Simulation summary

NbO4Ti (space group I-4m2, tetragonal) was studied in DFT (PBE), where its density of states within about 0.2 eV of the Fermi energy equals 0.566 states/eV per atom, its spin polarization near the Fermi level equals 59.05 % and its maximum local spin moment equals 0.355 μB.
In the lab, HfO2 (Fm-3m) shows a = 5.12 Å (fluorite) and a density of 10.3 g/cm³ (fluorite, high-temperature phase). Within DFT (r2SCAN), fluorite HfO2 is found to have a lattice parameter a of 5.058 Å, a ρ of 10.80 g/cm³ and an average nearest-neighbour interatomic distance of 2.190 Å.
Within SevenNet-0 (machine-learned potential), AlAs2Ga2P (space group Pm, monoclinic) is found to have a lowest zone-center optical phonon frequency (negative if imaginary) of 62.26 1/cm.
BaPd2CTe (space group P4mm) was studied in PET-MAD-S 1.6 (machine-learned potential) (remark: without LO-TO splitting), where its highest optical phonon frequency at Γ equals 349 1/cm.
Within MACE-MPA-0 (machine-learned potential), InAuCuSn (space group P3m1) is found to have a lowest zone-center optical phonon frequency (negative if imaginary) of 73.87 1/cm.
Within rev-vdW-DF2, anti-CdI2-type OTi2 (space group P-3m1, trigonal) (+1% biaxial strain in the (0001) plane) is found to have a density of states within about 0.2 eV of the Fermi energy of 0.370 states/eV per atom.
Within PBE+D3(BJ), a sheet of Sb4S3Te3 (+2% biaxial strain in its plane) (remark: doubtful) is found to have an EA of 5.19 eV.
Within DFT (PBEsol), VSe (space group Cmcm) (at 4 GPa) is found to have a maximum local spin moment of 1.980 μB.
Sn2SSe (space group R-3m) (R-3m order with 38% unlike pairs) was studied in DFT (PBE), where its mean atomic volume equals 26.7 Å³ per atom.
AuPd (space group R-3m, rhombohedral) (+2.4% uniaxial strain along [1-100]) was studied in EAM (force field), where its mean atomic volume equals 15.9 Å³ per atom.
Within DFT (r2SCAN), Ti2Nb3N5 (space group R-3m) is found to have a density of states within about 0.2 eV of the Fermi energy of 0.434 states/eV per atom.
Within DFT (PBEsol), Co8GeSi3 (space group Pm, monoclinic) (-3% uniaxial strain along [010]) is found to have a lattice parameter a of 4.883 Å, a lattice constant b of 3.581 Å, a lattice constant c of 7.109 Å, a ρ of 8.393 g/cm³, an average nearest-neighbour interatomic distance of 2.274 Å and a minimum distance from Ge to its nearest neighbors of 2.298 Å.
Within r2SCAN+D3(BJ), Al4TeSe2S (space group P3m1) is found to have a calculated energy band gap of 0.88 eV.
HfN3TiZr (space group Imm2, orthorhombic) (-2% biaxial strain in the (001) plane) was studied in DFT (PBE), where its longest Zr bond length in the first coordination shell equals 2.311 Å and its perpendicular strain ε_⊥ along the (001) normal equals 1.512 %.
Within LDA (VWN), 3R-NbS2 is found to have a density of states within about 0.2 eV of the Fermi energy of 0.860 states/eV per atom and an average Fermi velocity of 2.542 10⁵ m/s.
As2Ga2InN (space group P3m1, trigonal) was studied in DFT (LDA), where its density of states within about 0.2 eV of the Fermi energy equals 0.116 states/eV per atom.